At the PBEsol level, Cs2AuSbCl6 in No. 123 shows a lattice parameter along the a axis of 5.224 Å, a lattice parameter c of 11.08 Å, a D_calc of 4.380 g cm⁻³ and an average distance from each atom to its closest neighbor of 2.797 Å. According to PBEsol, ScGaN2 in P4/mmm has a lattice parameter along the a axis of 3.082 Å, a lattice parameter c of 4.391 Å, a D_calc of 5.681 g cm⁻³ and an average distance from each atom to its closest neighbor of 2.179 Å. At the r2SCAN level, TaNb2VO10 in No. 6 (at a pressure of 1.5 GPa) shows a lattice parameter along the a axis of 3.808 Å, a lattice parameter b of 3.751 Å, a lattice parameter c of 12.82 Å, a D_calc of 5.242 g cm⁻³, an average distance from each atom to its closest neighbor of 1.857 Å and a shortest Ta–X distance (X in the first shell) of 1.903 Å. According to PBE+U, GdFeNi3B in P6/mmm has a lattice parameter along the a axis of 5.035 Å and a lattice parameter c of 6.984 Å.